Within r2SCAN+rVV10, the reaction O-Si(SiCl3)(OH)2* + H2O → O-Si(OH)3* + SiHCl3 (co-reactant's ligand exchange; following O-H* + Si2Cl6 → O-Si(SiCl3)Cl2* + HCl and then O-Si(SiCl3)Cl2* + H2O → O-Si(SiCl3)Cl(OH)* + HCl and then O-Si(SiCl3)Cl(OH)* + H2O → O-Si(SiCl3)(OH)2* + HCl; the grafted Si is bonded to one O of the surface; SiCl3 = trichlorosilyl) on (101)-oriented alpha-cristobalite SiO2 with a silanol number of 4.9 OH/nm2 (all single silanols) (cell area 1.63 nm²) is found to have a saddle-point distance R(H···Si) of the bond formed in the reaction of 2.92 Å, a saddle-point distance R(Si···O) of the bond formed in the reaction of 1.76 Å, a TS bond length of the scissile O-H bond of 0.98 Å and a Si-Si distance at the transition state (a bond that the reaction breaks) of 2.99 Å.
the reaction Ni(dmap)* → Ni* + dmap* on Al/Ni-terminated NiAl(110) precovered with 5.3 Al(CH3) per nm² (0.94 nm² cell, dmap: 1-dimethylamino-2-propoxide) was studied in harmonic transition-state theory on rev-vdW-DF2 (remark: this method missed its lab check on clean surfaces' barriers; an adsorbed state may be short-lived; the saddle has no imaginary mode on a rigid slab; a lower path may have been missed; DFT didn't follow the whole path), where its base-10 logarithm of the per-site reverse rate constant in s⁻¹ at 300 °C and unit coverages equals 1.8.
Within r2SCAN on HSE06 geometries, the S–Nb complex (S(O)–Nb(Hf)) in monoclinic HfO2 (defect charge -1, spin quantum number 1, O lattice site coordinated to 3 Hf, ⟨d⟩ = 2.08 Å, point symmetry approx. C1) is found to have a combined contribution of all hafnium atoms to the net spin magnetisation of 0.15 electrons, a combined contribution of all niobium atoms to the net spin magnetisation of 1.39 electrons, a combined contribution of all oxygen atoms to the net spin magnetisation of 0.41 electrons and a combined contribution of all sulfur atoms to the net spin magnetisation of 0.05 electrons.
An Al atom (bonded to C) of gaseous methylaluminium (AlMe) (isolated molecule) was studied in all-electron r2SCAN ΔSCF on r2SCAN+rVV10 geometries (remark: its lab check passed, but lacked some of these elements), where its Al 2p3/2 chemical shift referenced to the aluminum atom bonded to 3 Cl in the free AlCl3 molecule equals -1.83 eV.
the aqueous oxidation of the Si-Si bond of Si(SiH3)(OH)2-SiH3 (a cluster model of silicon) by HO2⁻ (no further explicit waters, etchant at 1 mol/L, an alternative to the lowest path found, multistep oxidation) was studied in r2SCAN-D4/SMD//B3LYP-D4 (remark: this method missed its lab check; with so few waters the barrier may be far off), where its overall free-energy barrier ΔG‡ (25 °C, largest climb from the reactants or any earlier minimum) equals 32.2 kJ mol⁻¹.
Within ωB97M-V//ωB97X-D3(BJ), the gas-phase dissociation WO2(OtBu)2⁻ → WO(OtBu)2 + O⁻ (remark: not checked against measurements) is found to have a dissociation energy (T = 0 K) of 6.18 eV.
Within r²SCAN, grain boundary diffusion of Ti along the Σ3(111)[1-10] symmetric tilt boundary of fcc Rh (remark: this method missed its lab check) is found to have a Ti_Rh–V_Rh pair migration barrier along [1-10] of 1.82 eV and a Ti_Rh–V_Rh pair migration barrier along [11-2] of 1.82 eV.
Within harmonic transition-state theory on RPBE//rev-vdW-DF2, the elementary step AlHI* → AlI* + H* on D0₂₃-type ZrAl3(110) with Al termination is found to have a log10(kf/s⁻¹) at 200 °C of 11.0, a log10(kf/s⁻¹) at 300 °C of 11.4, a log10(kf/s⁻¹) at 400 °C of 11.8 and a base-10 logarithm of the per-site reverse rate constant in s⁻¹ at 300 °C and unit coverages of 11.8.
An O atom (neighbours Zn at 1.98 Å (which has 4 O), Zn at 1.99 Å (4 O), Zn at 2.02 Å (4 O), In at 2.15 Å (5 O)) in amorphous In-Zn oxide (In:Zn = 1:2) (defect-free, quenched sample 4, 1 eV broadening, energy scale calibrated to ZnO's measured peak) was studied in r2SCAN with a full core hole (remark: not checked against measurements; a learned potential made the glass), where its O K-edge XANES peak cross-section (only peak) equals 1.17 Mb.
Within r²SCAN, an O atom (bonded to 3 Ga; 2.89 Å from the defect) at an O vacancy (charge +2; the missing O was bonded to 3 Ga; nearest metals Ga at 2.4 Å, Ga at 2.8 Å, Ga at 2.9 Å, Ga at 3.2 Å and Ga at 3.3 Å) in amorphous phase of In-Ga-Zn-O with 1:4:1 cation stoichiometry (remark: such values missed their lab check; a learned potential made the glass; includes a lasting rearrangement of the glass) is found to have a C_Q(¹⁷O) of 4.91 MHz and an asymmetry parameter of the nuclear quadrupole interaction of 0.31.
An Al atom (bonded to 3 C, and to N of the surface) of intact adsorbed AlMe3 on NH-terminated TiN(111) (1 ML of NH on the sites of the next N layer) (adsorbed at a surface density of 1.08 × 10¹⁴ per cm²) was studied in RPBE ΔSCF on r2SCAN+rVV10 geometries (remark: not checked against measurements; an idealized termination; the hole is probably overscreened in this small cell), where its core-level Al 2p3/2 binding-energy shift (relative to Al bonded to 3 C in gaseous AlMe3, after adding the adsorbate-free surface's work function) equals -4.28 eV.
Within rev-vdW-DF2, Si2H6 adsorbed on Ni/Si-terminated NiSi(111) precovered with 1.9 dmap per nm² (1.54 nm² cell, dmap: 1-dimethylamino-2-propoxide) (remark: the layer has a lower arrangement that the search missed; a rough estimate, and no saddle) is found to have a penetration barrier through the adlayer, relative to the gas-phase molecule of 0.59 eV.